r²SCAN+D3(BJ) predicts that a sheet of Sn3ZnO4 (Pmm2) (2 layers) has an electron band mass of 0.70 m0.

r²SCAN+D3(BJ) gives SnPtS₂Se₂ (P2/m) an electron band mass of 0.57 m0.

PBE+D3(BJ) predicts that SnSiO₄ (C2) has an electron band mass of 0.64 m0.

GGA-PBE predicts that In₂GaBAl₄N₈ (Cm) has an electron band mass of 0.25 m0.